Computed values

compound, space group, case, theory, ¹¹B nuclear quadrupole coupling eQV_zz/h [MHz], nuclear quadrupole coupling asymmetry η, Voronoi spin population of the atom [electrons], spin-up minus spin-down s occupation in the atom's PAW sphere [electrons], p-orbital spin population in the atom's PAW sphere [electrons]
BN, F-43m, "C on N's site next to C on N's site, charge -1, spin 1/2, about C2v symmetry, nucleus: B with 3 N at 1.56 to 1.59 Å and 1 C at 1.61 Å, 1.61 Å from the atom with the most spin, mean of 2 alike", HSE06, -0.88, 0.38, 0.069, 0.010, 0.048